HSE predicts that a Si vacancy near the interface of HfO2/SiO2 on Si (110) (2.7 Å into the Si from interface 4, the lower (110) face of Si against SiO2, at a site bonded to 4 Si) (remark: one site in one model; a nearby site is lower; a lower state of another sort isn't counted; this method missed its lab check) has a trap energy E_T − E_V for the 0/-1 transition, referenced to the Si valence band of 0.67 eV, an E_CBM(Si) − ε(0/-1) of 0.46 eV, a (0/-1) charge transition level above the VBM of amorphous HfO2 of 3.25 eV, a CTL (0/-1) depth below the a-HfO2 CBM of 2.31 eV, a (0/-1) charge transition level above the VBM of amorphous SiO2 of 4.25 eV and a CTL (0/-1) depth below the a-SiO2 CBM of 3.22 eV.

HSE predicts that an O vacancy near the interface of nitrided SiO2 on Si(110) (3.4 Å into the amorphous SiO2 from interface 1, at a site bonded to 2 Si) (remark: one site in one model; a metastable level; this method missed its lab check) has a trap energy E_T − E_V for the +2/+1 transition, referenced to the Si valence band of 0.05 eV, an E_CBM(Si) − ε(+2/+1) of 1.08 eV, a (+2/+1) charge transition level above the VBM of amorphous SiO2 of 3.58 eV and a CTL (+2/+1) depth below the a-SiO2 CBM of 3.89 eV.

TASK predicts that a Si vacancy near the Si3N4/Si(111) interface (0.7 Å from interface 1 into the Si, bonds to 1 N and 3 Si) (remark: one site in one model; a nearby site is lower; a lower state of another sort isn't counted; the defect moves or rebonds away from this site; includes a wider rearrangement of the stack; the same calculation in HSE06 missed its lab check) has a trap energy E_T − E_V for the +1/0 transition, referenced to the Si valence band of 0.04 eV.

TASK predicts that a Si vacancy near the interface of Al2O3 on Si(001) (4.6 Å into the Si from interface 2, the lower (001) face of Si against Al2O3, at a site bonded to 4 Si) (remark: one site in one model; a nearby site is lower; a lower state of another sort isn't counted; not converged with the cell's size; the same calculation in HSE06 missed its lab check) has a trap energy E_T − E_V for the -1/-2 transition, referenced to the Si valence band of 0.43 eV.